r2SCAN+rVV10 run on MeCHO adsorbed on diamond(100)-(2×1), with one H on each dimer atom, intact molecule, surface coverage 0.99 nm^-2 (remark: not checked against measurements) finished: ΔE_ads (negative means binding) = -0.26 eV
r2SCAN+rVV10//rev-vdW-DF2 run on CH4 adsorbed on Mo(110) (remark: the same calculation in rev-vdW-DF2 missed its lab check) finished: binding energy to the surface (negative if bound) = -0.16 eV
RPBE-D3//r2SCAN+rVV10 run on POCl3 adsorbed on α-cristobalite SiO2(101) with 4.9 single silanols per nm², coverage 0.61 per nm², intact (remark: the same calculation in r2SCAN+rVV10 missed its lab check) finished: ΔE_ads (negative means binding) = -0.53 eV
vdW-DF2 run on CoCp2 adsorbed on bare Pt(111), intact molecule, surface coverage 0.94 nm^-2 (remark: the same calculation in r2SCAN+rVV10 missed its lab check; at best metastable, as a reacted form is lower in r2SCAN+rVV10) finished: ΔE_ads (negative means binding) = -1.55 eV